Computed values

crystal  symmetry  system  functional  remark  result
Rh₂Ta  -  (001) thin film, thickness t ≈ 12 Å  DFT (PBEsol)  -  cell parameter a 3.943 Å; b 5.459 Å; nearest-neighbor distance averaged over all atoms 2.569 Å; thickness between the outermost atoms 10.80 Å
Mg₂SiO₄  Cmc2₁  substitutional Mo impurity at the Si site (Mo_Si), substitution level 1/6  r2SCAN meta-GGA  -  substitution energy E_sub 3.28 eV
Ge₂Si₁₀H₃  -  two-dimensional (2D) nanosheet, fluorine replacing the outermost hydrogen  DFT-LDA  -  ionization potential (IP) 7.00 eV
CuSiAsS  R3m  (112̄0) slab, 9.4 Å slab  HISS  -  theoretical direct band gap 1.508 eV
Cu₄NiIr  P4/mmm  (110) slab, 9.2 Å slab  HSE03  -  density of states N(E) averaged over approximately EF ± 0.2 eV 0.710 states/eV per atom
HfPd2In  P4/mmm  Al substituting for In, under +1.6% of biaxial strain in the (001) plane (on the ordered crystal's own axes), 1 in 8  DFT (PBEsol)  -  cell parameter a 3.401 Å; length of lattice vector c 6.135 Å; ⟨dNN⟩ (dopant site, 14-fold coordination) 2.992 Å; volumetric strain based on volume per atom -1.166 %
hcp Y  P6₃/mmc  -  HSE03  -  density of states N(E) averaged over approximately EF ± 0.4 eV 1.545 states/eV per atom
HgCdTe₂  P3m1  substitutional In impurity at the Cd site (In_Cd) (site 3 of 3), substitution level 1/9  PET-OMAD-S+D3(BJ) (machine-learned potential)  -  substitution energy E_sub 0.23 eV
SnCuSb  P3m1  -  DFT (PBEsol)  -  density of states N(E) averaged over approximately EF ± 0.4 eV 0.455 states/eV per atom
ZnPt₃Ca₂  R3̄m  neutral interstitial H (Hᵢ), relative to the pure elements, supercell of 24 atoms  optB88-vdW  doubtful: it includes the strain energy of another functional's geometry  formation enthalpy 0.30 eV
Ti₃Te  -  (111) thin film, approx. thickness 7 Å, Hf instead of the outermost Ti  WC  -  density of states N(E) averaged over approximately EF ± 0.2 eV 1.018 states/eV per atom
Mo₁₀W₄NbTa  P4/mmm  -  TM  -  density of states N(E) averaged over approximately EF ± 0.4 eV 0.488 states/eV per atom; ΔH_mix relative to NbW₂Mo₅ (I4/mmm) and TaW₂Mo₅ (I4/mmm) -0.175 meV/atom